According to r2SCAN+rVV10, cobaltite (cobalt arsenic sulfide) (temperature: 300) has a lattice contribution to the thermal conductivity at 300 K, maximized over direction (Boltzmann equation, r2SCAN functional) of 34.83 W m-1 K-1, a lattice contribution to the thermal conductivity at 300 K (directional average, single isotope per element, r2SCAN + BTE) of 32.07 W m-1 K-1, a four-phonon scattering fraction for heat-carrying modes at 300 K from the Boltzmann transport equation with r2SCAN of 3.2 %, a phonon MFP at 50% of cumulative κL at 300 K from the Boltzmann transport equation with r2SCAN of 84.4 nm, a r2SCAN-BTE κl ∥ a at 300 K of 31.44 W m-1 K-1 and a b-axis lattice thermal conductivity at 300 K from the Boltzmann transport equation with r2SCAN of 29.33 W m-1 K-1.